Simulation summary

CoCuF6Fe (P4_2nm) by r²SCAN+U => largest phonon frequency in the Brillouin zone 524 cm-1, highest longitudinal-optic mode frequency at the Brillouin zone centre 510 cm-1, first moment of the normalized phonon density of states 255 cm-1, Debye temperature θD from the average phonon frequency 490 K, largest gap in the vibrational density of states (VDOS) 0 cm-1, ZPE 47.5 meV atom⁻¹